Simulation summary

1. H-passivated Si(001)-2×1, band of the antisymmetric B-H stretch of BH2 bonded to two Ge (one mode per cell) at the reacting site after the step BH3(g) + H* → BH2* + H2(g) (at a surface Ge atom next to Ge), 2.4 nm² cell: r2SCAN+rVV10 (remark: the product may have lower forms) d_avg of the bonds involved in the stretching mode 1.200 Å, k∥ (Cartesian, interatomic, along the bond) 20.9 eV/Å²
2. α-cristobalite SiO2(101) with 4.9 single silanols per nm², band of the Si-O stretch of OH bonded to Si (mixed with the motion of the slab's own bonds; bend of OH bonded to Si; the higher in wavenumber of 2 such; one mode per cell), 1.6 nm² cell: PBEsol d_avg of the bonds involved in the stretching mode 1.641 Å